Compound & Symmetry & Case & Theory & Remark & Top optical phonon [cm-1] \\
\hline
ScTi2Al4 & I4/mmm & - & PET-OMAD-S (machine-learned potential) & without LO-TO splitting & 374 \\
TaTlBa$_{2}$O$_{6}$ & Fm$\bar{3}$m & -0.8% axial strain in the [001] direction & PBEsol & without LO-TO splitting & 806 \\
BaTiN2 & P4/nmm & - & HSE06 & without LO-TO splitting & 829 \\
W$_{4}$VTa$_{3}$ & Cmmm & - & PBEsol & without LO-TO splitting & 260 \\
HfSc$_{2}$S$_{4}$ & Cmmm & - & HSE06 & without LO-TO splitting & 352 \\
Zn$_{4}$MgSe$_{4}$Te & Imm2 & - & r2SCAN & without LO-TO splitting & 328 \\
Pd$_{5}$Co & P$\bar{6}$2m & +0.75% biaxial strain parallel to (10$\bar{1}$0) & MEAM (force field) & without LO-TO splitting & 233 \\
Pb$_{2}$GeTe$_{2}$F$_{2}$ & P$\bar{4}$m2 & - & HSE06 & without LO-TO splitting & 230 \\